Calculations on a (101) slab of V₂MnRu₃ [#123] (8.5 Å film) with PBEsol (remark: not the ground state) yield a net moment of 0.61 μB per atom.

With r2SCAN, we obtain for LiUFe4P4 [Cmmm] a bulk modulus of 176 GPa.

Calculations on a (110) slab of Ba₄P₂O [#64] (6.5 Å film) with PBEsol yield an electron affinity of 1.66 eV.

With r2SCAN, we obtain for Ba substituting for Cs in Cs2MoCl4Br2 [I4/mmm] (1 in 8) a lattice constant a of 7.369 Å, a lattice constant c of 10.60 Å, a mean distance from the doped site to its 12 nearest neighbours of 3.546 Å and a change in volume per atom of -2.880 %.

Calculations on ordered Ta₀.₅Nb₁.₅C [#31] with vdW-DF2 yield a density of states within about 0.4 eV of the Fermi level of 0.401 states/eV per atom.

Calculations on Y₂FeAl₂Ga₄ [#139] with LDA yield a density of states within about 0.4 eV of the Fermi level of 0.499 states/eV per atom, a spin polarisation near the Fermi level of -30.26 %, a largest spin moment on one atom of 1.033 μB, a magnetocrystalline anisotropy (positive for an easy axis) of -0.004 meV/atom, a magnetocrystalline anisotropy per volume (positive for an easy axis) of -0.036 MJ/m³ and an orbital moment of the most magnetic element of 0.071 μB.

Calculations on the (100) surface of Ti3MoIr2 [Cmmm] (10.9 Å film) with PET-MAD-S 1.6 (machine-learned potential) yield a surface energy of 2.74 J/m².

With AM05, we obtain for a (110) slab of Rh₇Al₃ [#12] (7.8 Å film) (remark: doubtful: it includes the strain energy of another functional's geometry) a surface energy of 2.53 J/m².

With TM, we obtain for TaW4Ge2Si8 [I4/mmm] a density of states within about 0.4 eV of the Fermi level of 0.185 states/eV per atom.

With MS0, we obtain for LaUW₂B₈ [#38] (remark: doubtful: it includes the strain energy of another functional's geometry) an energy of mixing from UWB4 and LaWB4 in the Cmmm structure of 27.72 meV/atom.

Calculations on N substituting for O (next to 2 As and 1 Ru) in RuAsO4 [I41md] (1 in 16) with PBEsol+DMFT yield a largest lasting moment of a d shell in the paramagnet of 1.599 μB and a largest instantaneous moment of a d shell of 2.025 μB.

Calculations on Mg₂SeIBr [#12] with rVV10 (remark: doubtful) yield a mean electron mass of 0.40 electron masses.

Calculations on a neutral missing Ga atom (v_Ga) in Ti₅GaSi₂ [#140] (32-atom cell) with r²SCAN+D3(BJ)-ATM yield a density of states within about 0.4 eV of the Fermi level of 1.092 states/eV per atom.

With PBEsol+DMFT, we obtain for a neutral Cu vacancy in Ru2CuO6 [P42/mnm] (36-atom cell) a largest lasting moment of a d shell in the paramagnet of 0.636 μB and a largest instantaneous moment of a d shell of 1.774 μB.

With PBEsol, we obtain for a neutral W antisite on the Ge site (W_Ge) in WCoGe₂Si₂ [#123] (24-atom cell, from the pure elements) a defect formation energy of 1.29 eV.

Calculations on Cl substituting for S (site 2 of 3) in Mg2Cd3S3Se2 [Imm2] (1 in 9) with r2SCAN yield a lattice constant a of 4.202 Å, a lattice constant b of 4.232 Å, a lattice constant c of 29.40 Å, a mean distance from the doped site to its 4 nearest neighbours of 2.728 Å and a change in volume per atom of 2.172 %.

With LDA, we obtain for a (100) slab of YBiV₂O₈ [#119] (3.6 Å film) an electron affinity of 4.14 eV.

With LDA, we obtain for a neutral missing Bi atom (v_Bi) (12-fold site) in Ba₇Bi₃O₂ [#139] (24-atom cell, from the pure elements) (remark: doubtful: it includes the strain energy of another functional's geometry) a defect formation energy of 5.17 eV.

Calculations on a (110) slab of CrAl [#74] (3.7 Å film) with MACE-MPA-0 (machine-learned potential) (remark: doubtful) yield a surface energy of 1.94 J/m².

Calculations on a neutral missing C atom (v_C) (site 2 of 2) in Zr₅C₄N [#12] (30-atom cell, from the pure elements) with HSE06 (remark: doubtful: it includes the strain energy of another functional's geometry) yield a defect formation energy of 1.15 eV.

With r2SCAN, we obtain for MgPd₃Au₁₂ [#123] a density of states within about 0.4 eV of the Fermi level of 0.300 states/eV per atom.

Calculations on a (110) slab of Ta₃V [#225] (4.5 Å film) with LDA yield a work function of 4.34 eV.

With HSE06, we obtain for barium manganese tungstate [#139] (remark: not the ground state; doubtful) a calculated widest gap near the Fermi level of 1.904 eV.

With r2SCAN, we obtain for a neutral Sc antisite on the Hf site (Sc_Hf) in Sc₃HfSn₂C₂ [#156] (32-atom cell, from the pure elements) a defect formation energy of 0.11 eV.

With r2SCAN, we obtain for Pt substituting for Ag in AgCd2GaS4 [Pmn21] (1 in 4) a net spin moment of the cell of 1 μB and a largest spin moment on one atom of 0.461 μB.

Calculations on HgBiAs [#160] with PBEsol (remark: without LO-TO splitting) yield a top optical phonon of 152 cm⁻¹.

With HSE12s, we obtain for CoAl₂TeO₈ [#65] a largest spin moment on one atom of 1.054 μB.

Calculations on a neutral missing S atom (v_S) (site 2 of 5) in ordered Hf₀.₂Ti₀.₈S₂ [#164] (60-atom cell, from the pure elements) with r²SCAN+rVV10 yield a defect formation energy of 3.07 eV.

With r²SCAN+rVV10, we obtain for substitutional Pd on the Ru site (Pd_Ru) (site 3 of 3) in Ca₂Ru₃CoB₄ [#115] (1 in 12) a density of states within about 0.4 eV of the Fermi level of 0.401 states/eV per atom.

With r2SCAN, we obtain for Pd₆Au₅Al [#71] a volume of 15.9 Å³ per atom.

With PET-OMat-S (machine-learned potential), we obtain for Ta₃FeCo₇Sn [#160] an energy of formation of -0.16 eV per atom.

Calculations on substitutional P on the Se site (P_Se) (site 5 of 7) in V₂Sn₂SSe₇ [#8] (14.3% P) with r²SCAN+D3(BJ) yield a lattice constant a of 23.56 Å, a lattice constant b of 3.599 Å, a lattice constant c of 6.586 Å, a mean distance from the doped site to its 3 nearest neighbours of 2.557 Å and a change in volume per atom of -5.010 %.